- Al diffusion along the coincidence interface between Ru (0001) and the Ti-terminated (111) face of TiN, commensurate 16:13 interface supercell, rotated 13.9°, TiN strained 0.3%/0.3%: GGA-PBEsol (remark: the same calculation in r2SCAN missed its lab check; an idealized interface) vacancy-mediated migration barrier of substitutional Al on Ru sites along [2-1-10], as an Al–vacancy pair 2.19 eV, vacancy-mediated migration barrier of substitutional Al on Ru sites along [01-10], as an Al–vacancy pair 2.19 eV